Simulation summary

Within r²SCAN, AuCu2 (I4/mmm) is found to have a formation energy per atom of -0.02 eV/atom. Within r²SCAN+rVV10, C11H11Cl4N3OPd (P-1) is found to have a formation energy per atom of -0.29 eV/atom. Within r²SCAN, Zn6Mg6Ca (P6/mmm) is found to have a formation energy per atom of -0.14 eV/atom. Within r²SCAN, AlZn3Cu4 (I4/mmm) is found to have a formation energy per atom of -0.15 eV/atom. MgAu8Ga2 (P-1) was studied in r²SCAN, where its formation energy per atom equals -0.22 eV/atom. InCe3Tl4Se8 (R-3m) was studied in r²SCAN+rVV10, where its formation energy per atom equals -1.31 eV/atom. Within r²SCAN, In5Mg6Sb (P2/m) is found to have a formation energy per atom of -0.13 eV/atom. Within r²SCAN, ZnPd6Ni (P4/mmm) is found to have a formation energy per atom of -0.15 eV/atom.